First-principles data

orthorhombic Ba2SrSnS4 (Imma, orthorhombic), holes in the valence band; r²SCAN + spin-orbit coupling; S (900 K, doping 1e+18 cm⁻³) 757 μV/K; S (900 K, doping 1e+19 cm⁻³) 559 μV/K; S (900 K, doping 1e+20 cm⁻³) 361 μV/K; S (900 K, doping 1e+21 cm⁻³) 163 μV/K